At the HSE06 level, orthorhombic RuV4W (Cmmm, orthorhombic) (-3% biaxial strain in the (001) plane) shows an atomic volume of 13.0 A^3/atom.
According to r2SCAN, monoclinic Ag2Se3TeY2 (Cm, monoclinic) has a me* of 0.41 m₀.
According to PET-OMat-S+D3(BJ) (machine-learned potential), trigonal Au2KRbSe2 (P-3m1, trigonal) has a heat of formation of -0.64 eV per atom.
According to optB86b-vdW, NbZnCu4 (F-43m) has a D(E) averaged from about 0.2 eV below to about 0.2 eV above EF of 0.869 states/eV per atom.
According to rev-vdW-DF2, triclinic PdPtS8Sn2 (P-1, triclinic) (+3.6% biaxial strain in the (100) plane) has a strain energy Es of 26.34 meV atom⁻¹ and an avg. in-plane stress (+ = tension) of 5.340 GPa.
At the HSE06 level, In4P3Sb (Amm2) shows a calculated VBM–CBM gap of 0.32 eV.
According to r2SCAN, rhombohedral ordered In0.6Ga0.4As (R3m, rhombohedral) (+3% biaxial strain in the (0001) plane, other dimensions held) has a strain energy Es of 20.13 meV atom⁻¹ and an avg. in-plane stress (+ = tension) of 3.833 GPa.
According to HSE06+BSE, rhombohedral LuNaO2 (R3m, rhombohedral) (on the lattice of NaScO2) (remark: doubtful) has a binding energy of the lowest Q = 0 exciton of 0.758 eV, a first bright exciton energy EX of 5.309 eV and an index of refraction n at a wavelength of 589 nm accounting for electron-hole attraction of 2.001.
At the PBEsol level, tetragonal CaMo2O8Pb (I-4, tetragonal) shows a longitudinal sound velocity vl (polycrystalline) of 4.547 km/s, a polycrystalline shear wave velocity of 2.322 km/s and a Debye temperature from elastic constants of 323.1 K.
According to r2SCAN, cubic ordered Cd0.75Zn0.25Te (P-43m, cubic) has a lowest zone-center optical phonon frequency (negative if imaginary) of 36.27 cm⁻¹, an average lattice thermal conductivity at 300 K of 5.190 W/m·K and a lattice thermal conductivity (κxx + κyy + κzz)/3 at 300 K with one isotope per element of 5.274 W/m·K.
According to PBEsol, orthorhombic BInPSb (Pmm2, orthorhombic) (remark: without LO-TO splitting) has a top zone-centre optical mode of 777 cm⁻¹.
According to PBEsol, BaZnCO3F2 (P63/m) has a calculated Eg (direct) of 5.054 eV.